When the coincidence interface of Si-terminated CoSi2(111) with Ti(0001) (matched at 7:12 surface cells, rotated by 10.9°, Ti strained by -2.2% and -2.2%) is calculated with DFT (r2SCAN) (remark: not checked against measurements; an idealized interface; the partner has distorted; the interface was relaxed in a higher electronic state; its electronic or magnetic state is unsure), the work of separation for cleavage within the CoSi₂, with its interfacial layer left attached is 3.36 J m⁻².
We ran r²SCAN+rVV10 on the coincidence interface of Si-terminated CoSi2(111) with Si-terminated 3C-SiC(111) (matched at 9:13 surface cells, rotated by 13.9°, SiC strained by 1.5% and 1.5%) (remark: not checked against measurements; an idealized interface) and found that its work of separation for cleavage within the CoSi₂, with its interfacial layer left attached is 3.57 J m⁻².
We ran r²SCAN+rVV10 on the coincidence interface of Si-terminated CoSi2(111) with Ru(0001) (7:13 interface supercell, azimuthal rotation 5.2°, misfit strain of 2% and 2% taken up by Ru) (remark: not checked against measurements; an idealized interface) and found that its work of separation for cleavage within the CoSi₂, with its interfacial layer left attached is 3.64 J m⁻².